Compound  Symmetry  Method  Computed direct gap E_g,dir [eV]
orthorhombic GaNbO₄ (gallium orthoniobate)  Cmmm, orthorhombic  GW (G0W0@PBE)  2.769